When hole transport in Sc3YO6 in Ia-3 is calculated with r2SCAN with spin–orbit coupling, the S (900 K, doping 1e+18 cm⁻³) is 822 uV/K, the S (900 K, doping 1e+19 cm⁻³) is 623 uV/K, the S (900 K, doping 1e+20 cm⁻³) is 425 uV/K and the S (900 K, doping 1e+21 cm⁻³) is 226 uV/K. When electrons as charge carriers in CdSeO4·H2O in P2_1/c is calculated with HSE06 with spin–orbit coupling, the S (900 K, doping 1e+18 cm⁻³) is -529 uV/K, the S (900 K, doping 1e+19 cm⁻³) is -333 uV/K and the S (900 K, doping 1e+20 cm⁻³) is -152 uV/K. We ran r2SCAN with spin–orbit coupling on electrons as charge carriers in SnAgHo in P6_3mc (remark: The undoped crystal's own electrons and holes change the coefficient by 10 μV/K or more up to 10²¹ per cm³ at 300 K, up to 10²¹ at 600 K and up to 10²¹ at 900 K, and the second set's often at heavier doping and lower temperature too. Those values hang on the overlap, and on giving electrons and holes the same relaxation time. r2SCAN can close a real gap. In the DFT code and without spin-orbit coupling, HSE06 gives these bands no gap) and found that its S (900 K, doping 1e+18 cm⁻³) is -31 uV/K, its S (900 K, doping 1e+19 cm⁻³) is -31 uV/K, its S (900 K, doping 1e+20 cm⁻³) is -32 uV/K and its S (900 K, doping 1e+21 cm⁻³) is -36 uV/K. We ran r2SCAN with spin–orbit coupling on hole transport in Sn2Cd2AsP3 in C2 (remark: The undoped crystal's own electrons and holes change the coefficient by 10 μV/K or more up to 10¹⁸ per cm³ at 900 K, and the second set's often at heavier doping and lower temperature too. Those values hang on the gap, and on giving electrons and holes the same relaxation time. r2SCAN usually makes a gap too narrow. HSE06 gives these bands a gap of 0.99 eV) and found that its S (900 K, doping 1e+18 cm⁻³) is 261 uV/K, its S (900 K, doping 1e+19 cm⁻³) is 461 uV/K, its S (900 K, doping 1e+20 cm⁻³) is 280 uV/K and its S (900 K, doping 1e+21 cm⁻³) is 123 uV/K.